Calculations on NpOF4 [#87] with HSE yield a calculated E_gap of 3.91 eV.
With r2SCAN+rVV10, we obtain for La4AgTe2Se [P2/m] an elastic constant C46 of 17.0 GPa.
With r²SCAN, we obtain for K2AmF7 [#15] an electron effective mass along the c axis of 17 m_0.
With r²SCAN, we obtain for TiTa2Al2 [#127] a D(E_F) with spin-orbit interaction of 0.56 per eV per atom and a cohesive energy with SOC of 5.62 eV per atom.
With r²SCAN, we obtain for CaRhAl11 [#12] a (ρλ)_max (worst transport axis) of 18.8 ×10⁻¹⁶ Ω m².
With r²SCAN, we obtain for Hf2Ni3P3 [#62] a density of states at the Fermi energy of 0.43 per eV per atom.
Calculations on Y3PdAg2In3 [P-62m] with r²SCAN yield an unscreened Drude plasma frequency ħω_p of 3.73 eV, a minimum unscreened plasma energy over polarizations of 2.76 eV, a lowest plasmon energy of 12.46 eV, an absorptance averaged over the solar spectrum in the opaque limit of 45 %, a daylight transmission at 10 nm thickness of 27 % and a hyperbolic window width of 0.00 eV.
With r2SCAN+U shifted to the HSE06 gap, we obtain for α-MnTe2O5 a long-wavelength refractive index of 2.00, an optical dielectric constant of 4.00, a refractive index at a wavelength of 589 nm of 2.06, a long-wavelength Δn of 0.154, a Δn at 589 nm of 0.173 and an Abbe no. of 26.